Ti3Nb3GeSi2, thin (10-10)-oriented layer, approximately 12 Å thick, indexed in the ordered unit cell, with Pt on the outermost Si sites / GGA-PBEsol / mean nearest-neighbour distance: 2.573 Å / z_max − z_min of the atomic positions: 10.34 Å / nearest-neighbour separation between a substitutional atom and the host film: 2.551 Å
Mn-Ir-Ni compound MnIr2Ni6 (P-1), (001) surface plane, 16.2-Å-thick slab / r²SCAN (remark: not the ground state) / mean nearest-neighbour distance: 2.447 Å / slab thickness between the outermost nuclei: 15.46 Å / minimum atomic pair distance r_min: 2.373 Å